Computed values

Task: estimate the RPBE result for the (113) surface plane of TiRu2OsAl2 in No. 123.
Answer: RPBE ΔE_ads(*N) -1.21 eV

Task: estimate the RPBE result for the (101) surface of BaAg5Al7 in Imm2.
Answer: RPBE ΔE_ads(*N) -0.92 eV

Task: estimate the RPBE result for the (001) surface of Nd11Se8S8 in P-4.
Answer: RPBE ΔE_ads(*N) 0.71 eV

Q: What does RPBE give for Sm2HfN3 in No. 11 (remark: +0.45 eV on another face)?
A: The RPBE ΔE_ads(*N) is 0.09 eV.